First-principles data

AgCuAl2Se4 in I-4, #82 by DFT (PBEsol) -> lowest zone-center optical phonon frequency (negative if imaginary) 40.90 cm-1